Calculated properties

- ordered Si1.5Ge1.5N4 in Pm, -2.25% isotropic strain within the (001) plane: DFT (r2SCAN) effective mass of electrons 0.39 m₀